{"formula": "free-standing (-111) slab of monoclinic (P21/c) HfO₂ with 6 cation layers", "case": "bare, doped with 2 N for O and 1 O vacancy per 44 Å² cell, dopants in the outermost cation layer", "xc": "r²SCAN+rVV10", "remark": "not checked against measurements", "mean number of cations bound to N": 3.5, "mean bond length of N [Å]": 2.115, "mean Bader charge of N [e]": -1.66, "shortest distance from N to O vacancy [Å]": 4.11, "shortest distance from N to N [Å]": 2.71, "shortest distance from O vacancy to N [Å]": 2.89}